indium monoiodide [Cmcm, orthorhombic] | r2SCAN+rVV10 | shear modulus: 11 GPa | Young's modulus: 27 GPa
InBi₂Te [P4/mmm, tetragonal] | r2SCAN+rVV10 | shear modulus: 21 GPa | Young's modulus: 56 GPa
Mg₄Al₃Cr₄AsS₁₆ [P2/m, monoclinic] | DFT-r2SCAN | shear modulus: 36 GPa | Young's modulus: 95 GPa
Na₂Ir₂O₇ [Imma, orthorhombic] | DFT-r2SCAN | shear modulus: 70 GPa | Young's modulus: 176 GPa